{"compound": "Sr3GeN3", "space_group": "R-3", "method": "HSE06", "calculated direct band gap [eV]": 1.19, "calculated Eg (with SOC) [eV]": 0.81, "D_calc [g cm⁻³]": 4.75, "decomposition energy (negative if stable) [meV per atom]": -6}
{"compound": "Gd3CuO6", "space_group": "P-1", "method": "r2SCANh", "calculated direct band gap [eV]": 2.21, "D_calc [g cm⁻³]": 7.88, "decomposition energy (negative if stable) [meV per atom]": 24}
{"compound": "Sc3BO6", "space_group": "Cmc21", "method": "HSE06", "calculated direct band gap [eV]": 5.64}
{"compound": "ZnTiNb2O8", "space_group": "C2/c", "method": "HSE06", "calculated direct band gap [eV]": 4.60}
{"compound": "InGa2N3", "space_group": "Cmc21", "method": "HSE06", "calculated direct band gap [eV]": 2.20}
{"compound": "cubic PbTiO3", "space_group": "Pm-3m", "method": "HSE06", "calculated direct band gap [eV]": 2.73, "calculated Eg (with SOC) [eV]": 2.68}
{"compound": "Ge3N4", "space_group": "P31c", "method": "r2SCAN", "calculated direct band gap [eV]": 2.82}
{"compound": "C6Te2F12", "space_group": "P21/c", "method": "HSE06", "calculated direct band gap [eV]": 3.01}
{"compound": "MgHgO2", "space_group": "R-3m", "method": "HSE06", "calculated direct band gap [eV]": 3.76, "calculated Eg (with SOC) [eV]": 3.18, "D_calc [g cm⁻³]": 7.95, "decomposition energy (negative if stable) [meV per atom]": 16}
{"compound": "ZrSe3", "space_group": "P21/m", "method": "HSE06", "calculated direct band gap [eV]": 1.10}
{"compound": "HgZnTeS", "space_group": "R3m", "method": "HSE06+D3", "calculated direct band gap [eV]": 0.63, "calculated Eg (with SOC) [eV]": 0.38, "D_calc [g cm⁻³]": 6.78, "decomposition energy (negative if stable) [meV per atom]": 149}
{"compound": "Ag2SnSe2S", "space_group": "Cmc21", "method": "HSE06", "calculated direct band gap [eV]": 0.87, "calculated Eg (with SOC) [eV]": 0.80}